Computed values

Sr2CoFeO6 [Cmmm]; r2SCAN+U; Sr-site V$_{zz}$: -1.34 ×10²¹ V/m²; η of the EFG at Sr: 0.36; unsigned quadrupole coupling constant (QCC) of Sr: 9.88 MHz; frequency of the uppermost Sr NQR line: 1.63 MHz; Co-site V$_{zz}$: 12.3 ×10²¹ V/m²; η of the EFG at Co: 0.09
SrMg$_2$(PO$_4$)$_2$ [P-3]; r²SCAN; NN P–O separation: 1.51 Å; NN Mg–O separation: 1.89 Å; NN Sr–O separation: 2.57 Å